Computed values

## tetragonal Au4Ti3(100) surface (I4/mmm, No. 139), 8.4 Å film
DFT (PBEsol) results
net moment: 0.10 μB per atom

## hexagonal NiCo(11-20) surface (P-6m2, No. 187), 7.4 Å film
DFT (PBEsol) results
net moment: 1.23 μB per atom

## trigonal MnScCsBr6(11-20) surface (P312, No. 149), 6.8 Å film
HSE06 hybrid DFT results
net moment: 0.56 μB per atom

## Sr2FeTaO6, (010) film, about 11 Å thick, with Se for the outermost O
r2SCAN meta-GGA results
net moment: 0.49 μB per atom

## ScCrO3 (Pnma), (001) surface, 10.0 Å film
HSE06 hybrid DFT results
remark: not the ground state
net moment: 0.60 μB per atom

## monoclinic Y3CeS6 (P21/m, No. 11)
PBEsol+SOC results
net moment: 0.08 μB per atom

## tetragonal Al2Ni2PtCo(110) surface (P4mm, No. 99), 8.0 Å film
r2SCAN meta-GGA results
net moment: 0.33 μB per atom

## RuRhCo (I4mm), (100) surface, 9.2 Å film
DFT (PBEsol) results
remark: doubtful
net moment: 0.47 μB per atom

## tetragonal Mo2VNbF12 (I4/mmm, No. 139)
HSE06 hybrid DFT results
remark: not the ground state
net moment: 0.50 μB per atom

## orthorhombic Pt3Fe2 (Fdd2, No. 43)
HSE06 hybrid DFT results
net moment: 1.60 μB per atom

## monoclinic Ni8PtCo4(100) surface (C2/m, No. 12), 7.8 Å film
DFT (PBEsol) results
net moment: 1.00 μB per atom

## cubic Co2TiSc (Fm-3m, No. 225)
DFT (PBEsol) results
net moment: 0.22 μB per atom

## MnSe (P63/mmc), (11-20) surface, 3.8 Å film
HSE06 hybrid DFT results
remark: not the ground state
net moment: 2.50 μB per atom

## Gadox (gadolinium oxysulfide), (11-20)-oriented surface, 3.8 Å film
HSE06 hybrid DFT results
net moment: 2.80 μB per atom

## hexagonal Hg2U(10-10) surface (P6/mmm, No. 191), 8.8 Å film
HSEsol results
net moment: 1.21 μB per atom

## CuAg2Co2, (001) thin film, about 11 Å thick (on the ordered crystal's own axes), with Ni for the outermost Ag
DFT (PBEsol) results
net moment: 0.82 μB per atom

## Al5Cu4Rh, (110) thin film, about 9 Å thick ({310} on the underlying cubic axes), with Co for the outermost Cu
MGGAC results
remark: doubtful
net moment: 0.14 μB per atom

## tetragonal Au4VHf(110) surface (P4/mmm, No. 123), 4.9 Å film
HSE06 hybrid DFT results
net moment: 0.46 μB per atom

## cubic GaRhFeZr(110) surface (F-43m, No. 216), 8.6 Å film
DFT (PBEsol) results
net moment: 0.18 μB per atom

## VScSb, (001) thin film, about 13 Å thick (on the ordered crystal's own axes), with Y for the outermost Sc
r2SCAN meta-GGA results
net moment: 0.16 μB per atom

## MnCu2Ga (Fm-3m), (110) surface, 4.1 Å film
BEEF-vdW results
net moment: 1.05 μB per atom

## Heusler Co2TiGe(110) surface, 6.1 Å film
DFT (PBEsol) results
net moment: 0.04 μB per atom

## tetragonal Ga3CuEu(100) surface (I4mm, No. 107), 4.2 Å film
HSE06 hybrid DFT results
remark: not the ground state
net moment: 1.51 μB per atom

## tetragonal Ni4Co4Fe(001) surface (I4/mmm, No. 139), 6.9 Å film
DFT-LDA results
net moment: 1.35 μB per atom

## tetragonal NiCo3Fe3(110) surface (I4mm, No. 107), 8.7 Å film
DFT (PBEsol) results
net moment: 1.92 μB per atom

## trigonal MnSbTe (P3m1, No. 156), 2D form, 2 layers
HSE06 hybrid DFT results
net moment: 1.01 μB per atom

## Fe (iron), (0001) thin film, about 8 Å thick, with Ni for the outermost Fe
r2SCAN meta-GGA results
net moment: 1.69 μB per atom

## monoclinic CrTaTi2N3 (C2/m, No. 12)
HSE06 hybrid DFT results
net moment: 0.14 μB per atom

## CrSnO4 (I-4m2), (100) surface, 5.7 Å film
HSE06 hybrid DFT results
net moment: 0.33 μB per atom

## monoclinic VMg5O6(010) surface (C2/m, No. 12), 4.5 Å film
DFT (PBEsol) results
net moment: 0.18 μB per atom

## W2Mo, (101) film, about 12 Å thick ({310} on the underlying cubic axes), with Cr for the outermost W
r2SCAN meta-GGA results
remark: doubtful
net moment: 0.36 μB per atom

## orthorhombic Au5Mo (Amm2, No. 38)
HSE06 hybrid DFT results
net moment: 0.26 μB per atom